Calculated properties

When a W-for-Ge substitution in ordered GeSe0.75S0.25 in No. 2 (ordered alloy phase, 2i site with 1 S and 2 Se in the first coordination shell, ⟨d⟩ = 2.53 Å, atoms exchanged with pure-element reservoirs) is calculated with HSE (remark: a hybrid suits this metal reservoir poorly; not checked against measurements), the midgap formation energy is 1.89 eV, the ground-state defect charge for E_F − E_V = E_g/2 is 1 e, the formation energy in the +1 charge state with the Fermi level at the valence band maximum is 1.16 eV, the formation energy in the 0 charge state with the Fermi level at the valence band maximum is 1.89 eV, the formation energy in the -1 charge state with the Fermi level at the valence band maximum is 2.88 eV and the formation energy in the -2 charge state with the Fermi level at the valence band maximum is 4.16 eV.

We ran rev-vdW-DF2 with HSE06 band edges on a Bi-for-Ti substitution in cubic strontium titanium trioxide (Δμ_i = 0 for all elements, relative to the elemental phases) (remark: not checked against measurements) and found that its midgap formation energy is 8.02 eV and its ground-state defect charge for E_F − E_V = E_g/2 is 1 e.

When a Nb-for-Mg substitution in magnesium aluminium oxide spinel (Δμ_i = 0 for all elements, relative to the elemental phases) is calculated with r2SCAN with HSE06 band edges (remark: not checked against measurements), the midgap formation energy is 3.39 eV and the ground-state defect charge for E_F − E_V = E_g/2 is 2 e.

We ran r2SCAN+rVV10 with HSE06 band edges on Mo on Mg's site in Mg3CdTe4 in P-43m (an ordered alloy, with the pure elements as reservoirs) (remark: not checked against measurements) and found that its midgap formation energy is 4.29 eV and its ground-state defect charge for E_F − E_V = E_g/2 is 1 e.

When Au in an interstitial position in zincblende gallium(III) antimonide (Δμ_i = 0 for all elements, relative to the elemental phases) is calculated with HSE (remark: an unsure finite-size correction; a lower state may be missing; not checked against measurements), the midgap formation energy is 1.79 eV, the ground-state defect charge for E_F − E_V = E_g/2 is 1 e, the formation energy in the +1 charge state with the Fermi level at the valence band maximum is 1.35 eV and the formation energy in the 0 charge state with the Fermi level at the valence band maximum is 2.19 eV.

We ran HSE on a Fe-for-La substitution in A-type lanthanum sesquioxide (Δμ_i = 0 for all elements, relative to the elemental phases) (remark: a hybrid suits this metal reservoir poorly; not checked against measurements) and found that its midgap formation energy is 5.02 eV, its ground-state defect charge for E_F − E_V = E_g/2 is 0.00 e, its formation energy in the +3 charge state with the Fermi level at the valence band maximum is 3.04 eV, its formation energy in the +2 charge state with the Fermi level at the valence band maximum is 3.56 eV, its formation energy in the 0 charge state with the Fermi level at the valence band maximum is 5.02 eV and its formation energy in the -1 charge state with the Fermi level at the valence band maximum is 8.15 eV.

We ran r2SCAN+rVV10 with HSE06 band edges on a Fe-for-Mo substitution in 2H-molybdenum(IV) selenide in No. 194 (Δμ_i = 0 for all elements, relative to the elemental phases) (remark: not checked against measurements) and found that its midgap formation energy is 2.94 eV and its ground-state defect charge for E_F − E_V = E_g/2 is 0.00 e.

When Au in an interstitial position in zincblende indium monoantimonide in No. 216 (Δμ_i = 0 for all elements, relative to the elemental phases) is calculated with HSE (remark: an unsure finite-size correction; a lower state may be missing; not checked against measurements), the midgap formation energy is 0.93 eV, the ground-state defect charge for E_F − E_V = E_g/2 is 1 e and the formation energy in the +1 charge state with the Fermi level at the valence band maximum is 0.75 eV.

We ran r2SCAN with HSE06 band edges on an Y-for-Al substitution in ordered Ga0.25Al0.75P in No. 215 (ordered alloy, elemental reference states for all atomic chemical potentials) (remark: not checked against measurements) and found that its midgap formation energy is 0.10 eV and its ground-state defect charge for E_F − E_V = E_g/2 is 0.00 e.

We ran rev-vdW-DF2 with HSE06 band edges on a Fe-for-Si substitution in zircon-type hafnium(IV) silicate (Δμ_i = 0 for all elements, relative to the elemental phases) (remark: not checked against measurements) and found that its midgap formation energy is 5.60 eV and its ground-state defect charge for E_F − E_V = E_g/2 is -1 e.

When Al in an interstitial position in trigonal tellurium (Δμ_i = 0 for all elements, relative to the elemental phases) is calculated with HSE (remark: an unsure finite-size correction; a lower state may be missing; not checked against measurements), the midgap formation energy is 0.70 eV, the formation energy in the +3 charge state with the Fermi level at the valence band maximum is 0.05 eV and the formation energy in the -1 charge state with the Fermi level at the valence band maximum is 1.37 eV.

When vanadium (V, which isn't a vacancy) on Mg's site in MgZnSe2 in P-4m2 (an ordered alloy, with the pure elements as reservoirs) is calculated with HSE (remark: a hybrid suits this metal reservoir poorly; not checked against measurements), the midgap formation energy is 0.84 eV, the ground-state defect charge for E_F − E_V = E_g/2 is 1 e, the formation energy in the +1 charge state with the Fermi level at the valence band maximum is -0.63 eV and the formation energy in the 0 charge state with the Fermi level at the valence band maximum is 0.97 eV.

We ran HSE on Ni in an interstitial position in BiSbTe3 in No. 10 (ordered alloy, elemental reference states for all atomic chemical potentials) (remark: an unsure finite-size correction; a lower state may be missing; a hybrid suits this metal reservoir poorly; not checked against measurements) and found that its midgap formation energy is 0.41 eV, its ground-state defect charge for E_F − E_V = E_g/2 is 1 e, its formation energy in the +2 charge state with the Fermi level at the valence band maximum is -0.17 eV, its formation energy in the +1 charge state with the Fermi level at the valence band maximum is 0.10 eV and its formation energy in the 0 charge state with the Fermi level at the valence band maximum is 0.57 eV.

When an O-for-Sb substitution in ordered AlSb0.5As0.5 in No. 115 (ordered alloy, elemental reference states for all atomic chemical potentials) is calculated with r2SCAN+rVV10 with HSE06 band edges (remark: not checked against measurements), the midgap formation energy is -2.39 eV and the ground-state defect charge for E_F − E_V = E_g/2 is -1 e.

We ran HSE on a Pb-for-Zr substitution in ordered Hf0.5Zr0.5O2 in No. 2 (ordered alloy, elemental reference states for all atomic chemical potentials) (remark: a hybrid suits this metal reservoir poorly; not checked against measurements) and found that its midgap formation energy is 9.05 eV, its ground-state defect charge for E_F − E_V = E_g/2 is 0.00 e, its formation energy in the 0 charge state with the Fermi level at the valence band maximum is 9.05 eV and its formation energy in the -2 charge state with the Fermi level at the valence band maximum is 15.38 eV.

When Ag in an interstitial position in 3R-moly disulfide in No. 160 (Δμ_i = 0 for all elements, relative to the elemental phases) is calculated with rev-vdW-DF2 with HSE06 band edges (remark: a lower state may be missing; not checked against measurements), the midgap formation energy is 1.92 eV and the ground-state defect charge for E_F − E_V = E_g/2 is 1 e.

When an Er-for-Pb substitution in ordered PbZr0.5Ti0.5O3 in No. 160 (site 3a, first shell 9 × O at 2.77 Å on average, μ_i = μ_i(elemental)) is calculated with rev-vdW-DF2 with HSE06 band edges (remark: the guest's 4f shell is frozen; not checked against measurements), the midgap formation energy is -5.04 eV and the ground-state defect charge for E_F − E_V = E_g/2 is 1 e.

When Ag in an interstitial position in c-boron monophosphide (Δμ_i = 0 for all elements, relative to the elemental phases) is calculated with HSE (remark: a lower state may be missing; not checked against measurements), the midgap formation energy is 7.99 eV, the ground-state defect charge for E_F − E_V = E_g/2 is 1 e and the formation energy in the +1 charge state with the Fermi level at the valence band maximum is 7.01 eV.

When a Ca-for-Al substitution in ordered In0.75Al0.25As in No. 215 (ordered alloy, elemental reference states for all atomic chemical potentials) is calculated with rev-vdW-DF2 with HSE06 band edges (remark: not converged with the cell's size; not checked against measurements), the midgap formation energy is 0.39 eV and the ground-state defect charge for E_F − E_V = E_g/2 is -1 e.

When a Pb-for-Y substitution in YAG (yttrium aluminium garnet) in No. 230 (Δμ_i = 0 for all elements, relative to the elemental phases) is calculated with rev-vdW-DF2 with HSE06 band edges (remark: not checked against measurements), the midgap formation energy is 7.62 eV and the ground-state defect charge for E_F − E_V = E_g/2 is -1 e.

We ran rev-vdW-DF2 with HSE06 band edges on an As-for-S substitution in galena (lead monosulfide) in No. 225 (Δμ_i = 0 for all elements, relative to the elemental phases) (remark: not checked against measurements) and found that its midgap formation energy is 1.33 eV and its ground-state defect charge for E_F − E_V = E_g/2 is -1 e.

When a Ba-for-Cd substitution in cubic cadmium(II) telluride (Δμ_i = 0 for all elements, relative to the elemental phases) is calculated with HSE (remark: not checked against measurements), the midgap formation energy is -1.31 eV, the ground-state defect charge for E_F − E_V = E_g/2 is 0.00 e and the formation energy in the 0 charge state with the Fermi level at the valence band maximum is -1.31 eV.

We ran HSE on a Br-for-N substitution in ordered Ga0.125Al0.875N in No. 8 (at the 4b lattice site of an ordered alloy, with 3 aluminum and 1 gallium neighbours averaging 1.90 Å from the site, atoms exchanged with the pure elemental phases) (remark: a lower state may be missing; not checked against measurements) and found that its midgap formation energy is 4.83 eV, its ground-state defect charge for E_F − E_V = E_g/2 is 2 e, its formation energy in the +2 charge state with the Fermi level at the valence band maximum is -0.40 eV and its formation energy in the 0 charge state with the Fermi level at the valence band maximum is 8.42 eV.

We ran HSE on K in an interstitial position in Bi3SbTe6 in No. 166 (ordered alloy, elemental reference states for all atomic chemical potentials) (remark: a lower state may be missing; not checked against measurements) and found that its midgap formation energy is -0.53 eV, its ground-state defect charge for E_F − E_V = E_g/2 is 1 e and its formation energy in the +1 charge state with the Fermi level at the valence band maximum is -0.89 eV.

We ran HSE on an Au-for-Sb substitution in orthorhombic diantimony triselenide in No. 62 (Wyckoff 4c, CN = 6 (Se), d_avg = 2.95 Å, μ_i = μ_i(elemental phase)) (remark: not checked against measurements) and found that its midgap formation energy is 1.06 eV, its ground-state defect charge for E_F − E_V = E_g/2 is -2 e, its formation energy in the +4 charge state with the Fermi level at the valence band maximum is 0.24 eV, its formation energy in the 0 charge state with the Fermi level at the valence band maximum is 1.17 eV, its formation energy in the -1 charge state with the Fermi level at the valence band maximum is 1.79 eV and its formation energy in the -2 charge state with the Fermi level at the valence band maximum is 2.50 eV.

When interstitial P in GaAlSb2 in P-4m2 (an ordered alloy, with the pure elements as reservoirs) is calculated with r2SCAN+rVV10 with HSE06 band edges (remark: a lower state may be missing; not checked against measurements), the midgap formation energy is 2.32 eV and the ground-state defect charge for E_F − E_V = E_g/2 is -1 e.

When K in an interstitial position in tetraboron carbide (B4C) in No. 8 (Δμ_i = 0 for all elements, relative to the elemental phases) is calculated with r2SCAN with HSE06 band edges (remark: a lower state may be missing; not checked against measurements), the midgap formation energy is 10.21 eV and the ground-state defect charge for E_F − E_V = E_g/2 is 1 e.

We ran rev-vdW-DF2 with HSE06 band edges on a Re-for-Ta substitution in orthorhombic tritantalum pentanitride (Wyckoff position 8f, coordinated by 6 N at 2.09 Å on average, all Δμ = 0) (remark: not checked against measurements) and found that its midgap formation energy is 3.45 eV and its ground-state defect charge for E_F − E_V = E_g/2 is 2 e.

We ran rev-vdW-DF2 with HSE06 band edges on a Si-for-Bi substitution in rhombohedral dibismuth triselenide in No. 166 (Δμ_i = 0 for all elements, relative to the elemental phases) (remark: not checked against measurements) and found that its midgap formation energy is 0.68 eV and its ground-state defect charge for E_F − E_V = E_g/2 is 1 e.

When a Zr-for-Dy substitution in cubic dysprosium sesquioxide (Wyckoff 8a site with 6 O neighbours, mean distance 2.28 Å, under the most favourable growth conditions, Δμ_Zr = -0.18 eV and Δμ_Dy = -1.01 eV relative to the elemental phases) is calculated with r2SCAN with HSE06 band edges (remark: the guest's 4f shell is frozen; not checked against measurements), the midgap formation energy is -1.46 eV.

When a Li-for-Ge substitution in quartz-type germanium(IV) oxide (Δμ_i = 0 for all elements, relative to the elemental phases) is calculated with HSE (remark: not checked against measurements), the midgap formation energy is 6.50 eV, the ground-state defect charge for E_F − E_V = E_g/2 is -1 e, the formation energy in the +2 charge state with the Fermi level at the valence band maximum is 1.90 eV, the formation energy in the +1 charge state with the Fermi level at the valence band maximum is 4.12 eV, the formation energy in the 0 charge state with the Fermi level at the valence band maximum is 6.66 eV and the formation energy in the -1 charge state with the Fermi level at the valence band maximum is 9.29 eV.

When a Li-for-Al substitution in Al7BN8 in No. 8 (at the 4b lattice site of an ordered alloy, with 4 nitrogen neighbours averaging 1.90 Å from the site, atoms exchanged with the pure elemental phases) is calculated with rev-vdW-DF2 with HSE06 band edges (remark: a lower state may be missing; not checked against measurements), the midgap formation energy is 3.28 eV and the ground-state defect charge for E_F − E_V = E_g/2 is -2 e.